At the PBE level, Sr4HfZrTi2O12 in I4/mmm (remark: doubtful: the cell and its end members may not have kept one structure) shows an alloy formation enthalpy from the P4/mmm parent compounds Sr2HfTiO6 and Sr2ZrTiO6 of -0.027 meV atom⁻¹.